compound & space group & functional & modulus of rigidity (G) [GPa] & Young's modulus [GPa] & negative ratio of transverse to axial strain & ρ [g cm⁻³] & incompressibility K [GPa] & universal anisotropy index (5G_V/GR + KV/KR − 6) \\
\hline
tetragonal Mn-Sn compound MnSn₄ & No. 139 & r2SCAN & 25.3 & 65.8 & 0.30 & 6.87 & 54.1 & 0.30 \\
cubic Ca-Ag-In compound CaAg₂In & No. 225 & r2SCAN & 19.5 & 52.8 & 0.36 & 7.17 & 61.7 & 0.97 \\
rhombohedral Fe-Ir compound Fe₂Ir₃ & No. 166 & r2SCAN & 142 & 362 & 0.28 & 16.9 & 275 & 0.56 \\
TiTa5Nb4 & C2/m & r2SCAN & 47.4 & 131 & 0.38 & 12.3 & 182 & 0.04 \\
orthorhombic Er₃O₂F₅ & No. 62 & r2SCAN & 56.4 & 147 & 0.30 & 8.40 & 120 & 0.50 \\
orthorhombic scandium zirconium nickel silicide (Sc₂ZrNi₄Si₄) & No. 71 & r2SCAN & 110 & 268 & 0.22 & 5.68 & 161 & 0.04 \\
tetragonal palladium platinum sulfide (Pd₃PtS₄) & No. 84 & r2SCAN & 40.2 & 110 & 0.36 & 7.71 & 133 & 0.49 \\
PrRhGe3 & I4mm & r2SCAN & 48.5 & 127 & 0.30 & 7.82 & 107 & 0.03 \\